Calculations on Au on Al's site in wurtzite AlN (P63mc) (charge 0, spin 1, about C1 symmetry, nucleus: Al with 4 N at 1.87 to 1.89 Å, 3.22 Å from the atom with the most spin) with PBEsol on HSE06 geometries (remark: the isotropic part lacks core polarization) yield an isotropic hyperfine parameter a for ²⁷Al of -4.96 MHz and an axial part b of the aluminum-27 hyperfine interaction (A∥ = A_iso + 2b) of 0.36 MHz.